Computed values

crystal, space group, method, a [Å], c-axis length [Å]
CaRu₂O₆, P3̄1m, r2SCAN, 5.211, 4.786